DFT-PBEsol run on Zn13Ni (C2/m) finished: lowest Γ-point phonon frequency excluding acoustic modes (imaginary reported as negative) = 47.34 cm^-1
EAM (force field) run on Co16NiFe (C2/m) finished: lowest Γ-point phonon frequency excluding acoustic modes (imaginary reported as negative) = 123.2 cm^-1
DFT-HSE06 run on Pd2Sn3 (P63/mmc) finished: lowest Γ-point phonon frequency excluding acoustic modes (imaginary reported as negative) = 42.52 cm^-1
PET-OMat-S (machine-learned potential) run on Pt3Rh (Pm-3m), (001) biaxial strain, ε = -1.2% finished: lowest Γ-point phonon frequency excluding acoustic modes (imaginary reported as negative) = 115.1 cm^-1
MACE-MPA-0 (machine-learned potential) run on MoWRh2Co4 (Amm2) finished: lowest Γ-point phonon frequency excluding acoustic modes (imaginary reported as negative) = 105.7 cm^-1
DFT-PBEsol run on AuHg2GaTe4 (I-4) finished: lowest Γ-point phonon frequency excluding acoustic modes (imaginary reported as negative) = 21.65 cm^-1
SevenNet-l3i5+D3(BJ) (machine-learned potential) run on C2H3AuClN (P21/m), pressurized to 1.5 GPa finished: lowest Γ-point phonon frequency excluding acoustic modes (imaginary reported as negative) = 28.92 cm^-1
PET-OMAD-S (machine-learned potential) run on Ir2ZrTiY (I-4m2) finished: lowest Γ-point phonon frequency excluding acoustic modes (imaginary reported as negative) = 79.60 cm^-1
MACE-MPA-0 (machine-learned potential) run on Mo2Cr4Nb (R-3m) finished: lowest Γ-point phonon frequency excluding acoustic modes (imaginary reported as negative) = 163.9 cm^-1
PET-OMat-S (machine-learned potential) run on NiCr5 (Cmmm) finished: lowest Γ-point phonon frequency excluding acoustic modes (imaginary reported as negative) = 105.2 cm^-1
PET-OMat-S (machine-learned potential) run on FeMnNb (Imma) finished: lowest Γ-point phonon frequency excluding acoustic modes (imaginary reported as negative) = 109.9 cm^-1
SevenNet-l3i5 (machine-learned potential) run on V3Mn3Sb2 (R32) finished: lowest Γ-point phonon frequency excluding acoustic modes (imaginary reported as negative) = 74.96 cm^-1
PET-OMat-S (machine-learned potential) run on NiPd2Fe8Mn (Pmm2) finished: lowest Γ-point phonon frequency excluding acoustic modes (imaginary reported as negative) = 83.07 cm^-1
DFT-PBEsol run on Sn2AgSe3 (Immm) finished: lowest Γ-point phonon frequency excluding acoustic modes (imaginary reported as negative) = 49.59 cm^-1
PET-OMat-S (machine-learned potential) run on CuCo3 (P-6m2) finished: lowest Γ-point phonon frequency excluding acoustic modes (imaginary reported as negative) = 87.92 cm^-1
MACE-MPA-0 (machine-learned potential) run on GaIn4P4Sb (Imm2) finished: lowest Γ-point phonon frequency excluding acoustic modes (imaginary reported as negative) = 41.38 cm^-1
DFT-r2SCAN run on BiCdBaBr (P4/nmm) finished: lowest Γ-point phonon frequency excluding acoustic modes (imaginary reported as negative) = 24.91 cm^-1
DFT-r2SCAN run on ordered Si0.5Sn0.5 (P63mc), +3% equibiaxial strain in (0001), other strain components zero finished: lowest Γ-point phonon frequency excluding acoustic modes (imaginary reported as negative) = 54.34 cm^-1
MACE-MPA-0+D3(BJ) (machine-learned potential) run on SnW2O8 (P-3m1) finished: lowest Γ-point phonon frequency excluding acoustic modes (imaginary reported as negative) = -33.68 cm^-1
rVV10 run on C16H6Cl2N4 (P21/c) finished: lowest Γ-point phonon frequency excluding acoustic modes (imaginary reported as negative) = 19.54 cm^-1
MACE-MPA-0 (machine-learned potential) run on Sn2AlCo2 (P-3m1) finished: lowest Γ-point phonon frequency excluding acoustic modes (imaginary reported as negative) = 113.7 cm^-1
SevenNet-0 (machine-learned potential) run on Hf5C4S (R-3m) finished: lowest Γ-point phonon frequency excluding acoustic modes (imaginary reported as negative) = 56.68 cm^-1
DFT-r2SCAN run on Si3As4 (P-43m), -4.5% axial strain along [111] at fixed cross-section finished: lowest Γ-point phonon frequency excluding acoustic modes (imaginary reported as negative) = 99.38 cm^-1
r²SCAN+D3(BJ) run on C12H11Cl3CoN6 (P-1), pressurized to 2 GPa finished: lowest Γ-point phonon frequency excluding acoustic modes (imaginary reported as negative) = 18.86 cm^-1
DFT-PBEsol run on Sn4CuCo2 (C2/m) finished: lowest Γ-point phonon frequency excluding acoustic modes (imaginary reported as negative) = 37.92 cm^-1
SevenNet-0 (machine-learned potential) run on Mg4Mn3S6Se (R3m) finished: lowest Γ-point phonon frequency excluding acoustic modes (imaginary reported as negative) = 32.99 cm^-1
DFT-PBEsol run on Cs2PF6 (Fm-3m) finished: lowest Γ-point phonon frequency excluding acoustic modes (imaginary reported as negative) = 60.45 cm^-1
PET-MAD-S 1.6 (machine-learned potential) run on SrPdCl6 (R-3m) (remark: doubtful: it relaxed to a cell whose proportions differ from the given one's by over 8%) finished: lowest Γ-point phonon frequency excluding acoustic modes (imaginary reported as negative) = 33.79 cm^-1
PET-MAD-S 1.6+D3(BJ) (machine-learned potential) run on C14H14N4O6 (P-1), +1.5% uniaxial strain along [100] finished: lowest Γ-point phonon frequency excluding acoustic modes (imaginary reported as negative) = 47.83 cm^-1
DFT-PBEsol run on Al3Co3Si (R-3m) finished: lowest Γ-point phonon frequency excluding acoustic modes (imaginary reported as negative) = 82.57 cm^-1
MACE-MPA-0 (machine-learned potential) run on Zn2HgSnTe2Se2 (P1) finished: lowest Γ-point phonon frequency excluding acoustic modes (imaginary reported as negative) = 24.79 cm^-1
PET-OMat-S (machine-learned potential) run on In3CuCe4 (P4/mmm) finished: lowest Γ-point phonon frequency excluding acoustic modes (imaginary reported as negative) = 40.46 cm^-1